We ran LAK on r2SCAN geometries on an O atom (bonded to 3 In and 1 Ga; 3.61 Å from the defect) at an O vacancy holding one H (charge -1; as H on metal; the missing O was bonded to 2 In and 1 Ga; nearest metals Ga at 1.7 Å, In at 1.8 Å, In at 2.2 Å, Ga at 3.1 Å and Ga at 3.4 Å) in amorphous In-Ga-Zn oxide (In:Ga:Zn = 3:2:1) (remark: such values missed their lab check; a learned potential made the glass; it may ionize in a larger cell; metals trap two of the electrons, and in HSE06 such forms are almost never as stable as charge +1) and found that its oxygen-17 quadrupolar coupling C_Q is -1.90 MHz.
We ran ωB97M(2) with measured sublimation enthalpies on the reaction Ru(CH2CHCHCH2)(PhEt)(g) + 2 CH3OH(g) → Ru(s) + 6 C2H4(g) + 2 CO(g) (PhEt: ethylbenzene) (remark: the same calculation in ωB97M-V missed its lab check) and found that its ΔH_r at 298 K is 3.65 eV.